Formula	Symmetry	Case	Theory	Remark	Result
AlN(10-10) with coadsorbed OH and H, one on each first-layer Al and N atom, respectively	-	Br atom (no bond to the surface; accepting 2 H bonds from N, accepting 2 H bonds from O) of reacted HBr (split into Br (with no bond to the surface) and H (on O)), coverage 1.08 per nm²	PBEsol ΔSCF on r²SCAN+rVV10 geometries	its lab check passed, but had no case like this; the surface is metastable, as it has a lower form; other products may be lower	Br 3d5/2 BE (vs. E_vac of the adsorbate-free surface, one-point calibration to experiment) 73.00 eV
amorphous GeS2	-	reaction Ge-S + H2S → Ge-SH + H-S of one molecule with one Ge-S bond, at one 2.22 Å bond picked as typical, with the attacked Ge bonded to 4 S, and the leaving S to 2 Ge at an angle of 106° to the bond	rev-vdW-DF2 on r²SCAN+rVV10 geometries	not checked against measurements; a learned potential made the glass	insertion energy of the intact molecule from the gas phase to a site beside the bond in the empty glass -0.40 eV
atomic nitrogen adsorbed on the Rh(111) surface with 1.9 preadsorbed acetylacetonate ligands per nm²	-	1.57 nm² cell, acac: acetylacetonate	r²SCAN+rVV10//rev-vdW-DF2	the same calculation in rev-vdW-DF2 missed its lab check on clean surfaces; the slab's lower magnetic state isn't used; the clean surface's cell may differ in width	adsorption energy penalty vs. the clean surface (positive = weaker binding) 0.00 eV
third intermediate in the aqueous cleavage of the B-O bond of B(OH)2-OSi(OH)3 (a cluster model of borosilicate glass) by water	-	6 further explicit waters, in pure water, associative path; at this point: adduct	ωB97M-V/SMD//B3LYP-D4	-	Wiberg bond index of the B–O bond to the leaving group 0.47; intrinsic atomic orbital (IAO) charge on the B center 0.90 e; leaving-oxygen IAO charge -0.79 e
adsorbate-free Ta (110) facet	-	surface Ta atom (bonded to 10 Ta, and to N and 2 F of the adsorbate; 0.2 Å above the adsorbate-free surface's top heavy atom) beside reacted NF3 (split into N (on Ta) and 3 × F (on Ta)), coverage 0.81 per nm²	PBEsol ΔSCF on r²SCAN+rVV10 geometries	its lab check passed, but had no case like this; other products may be lower	E_B(Ta 4f7/2) (E_F = 0, calibrated to one experimental line) 22.67 eV; tantalum 4f7/2 core-electron binding energy shift (ΔCEBE) from the same level in the substrate 1.10 eV
a-InZnO (In:Zn = 5:1)	-	O atom (of a hydroxyl; neighbours Zn at 2.09 Å (which has 4 O), In at 2.19 Å (5 O), In at 2.28 Å (5 O); H at 1.016 Å; 1.02 Å from the defect) at interstitial H (charge -1; as a hydroxyl; nearest metals Zn at 2.5 Å, In at 2.7 Å, In at 2.9 Å, In at 2.9 Å and In at 3.1 Å)	LAK on r²SCAN geometries	such values missed their lab check; a learned potential made the glass; it may ionize in a larger cell; metals trap two of the electrons, and in HSE06 such forms are almost never as stable as charge +1; includes a lasting rearrangement of the glass	¹⁷O NMR quadrupolar coupling parameter C_Q -4.26 MHz; electric-field-gradient (EFG) asymmetry η 0.37
diffusion of the Si self-interstitial along the coincidence interface of C54 TiSi2(001) with N-terminated TiN(111)	-	matched at 7:19 surface cells, rotated by 4.2°, TiN strained by -3.1% and -3.6%, with a the shortest axis and c the longest	DFT (PBEsol)	the same calculation in r2SCAN missed its lab check; an idealized interface	diffusion barrier along [110] 1.19 eV; in-plane diffusion barrier ⊥ [110] 1.19 eV; excess migration barrier over bulk for the easiest direction 1.09 eV; migration barrier in the easiest direction minus the bulk's, plus the segregation energy -1.06 eV
regular Ge–Ge linkage near the (001) Ge/GeO2 interface (model #2)	-	0.3 Å into the Ge from interface 1, at a site bonded to 3 Ge + 1 O	r2SCAN meta-GGA	one site in one model; one charge is only metastable; the same calculation in HSE06 missed its lab check	+2/0 CTL with respect to the VBM of Ge -1.05 eV
ordered Hf0.5Zr0.5O2	Pc	V_O-Si_Hf pair, polar orthorhombic phase, Hf and Zr in alternate (001) planes, charge -1, at a 3-fold site of O, C1 symmetry	HSE06 at r²SCAN's lattice	-	mean Si–O distance (defect Si to 2 O neighbours) 1.723 angstrom
otherwise clean Si0.5Ge0.5(001)(2×1) of an unrelaxed epilayer lattice-locked to silicon, −2.0% biaxial strain	-	reaction GeH3* → GeH2* + H* (decomposition of an adsorbed fragment; the group's H moves to a surface Si atom that is three or more bonds from its site, and its Ge atom bonds to a surface Ge atom that is two bonds from its site) at the two atoms of one dimer (Si-GeH3 and Si-H), 2.36 nm² cell	r²SCAN+rVV10	a state with two lone dangling bonds may have a lower, spin-polarized form; one random arrangement of the alloy; the reference surface relaxed to a lower form	zero-point vibrational contribution to the energy of reaction 0.01 eV
β-Ga2O3	C2/m	C on O's site next to C on O's site, charge +1, spin 1/2, on the O site with 3 Ga at a mean 1.91 Å and the O site with 3 Ga at a mean 1.91 Å, about Ci symmetry, nucleus: O with 3 Ga at 1.83 to 1.95 Å, 2.72 Å from the atom with the most spin, mean of 2 alike	HSE06 hybrid DFT	-	net p-electron spin within the atom's projector augmented-wave sphere 0.015 electrons
splitting of surface-bound SiH3CH3 into adsorbed SiH2CH3 and one hydrogen adatom on the silicon-terminated (112) face of tetragonal MoSi2 precovered with 12.1 oxygen atoms per square nanometer	-	1.24 nm² cell	RPBE//rev-vdW-DF2	the layer has a lower arrangement that the search missed; the surface itself rearranges; may include a further rebuilding of the surface; it binds differently on the clean surface	change in apparent activation energy relative to the clean surface, both measured from the gas phase 0.80 eV